Computed values

Q: What does rev-vdW-DF2 give for the point defect As_S in Ge2SSe in Pmn21 (doped with 12.5% arsenic)?
A: The lattice constant a is 3.768 Å, the lattice constant b is 10.72 Å, the lattice constant c is 4.405 Å, the mean distance from the doped site to its 3 nearest neighbours is 2.571 Å and the change in volume per atom is -0.111 %.

Task: estimate the GGA-PBEsol result for intermetallic Ni3Al4 in R-3m.
Answer: lattice constant a 2.740 Å and lattice constant c 42.02 Å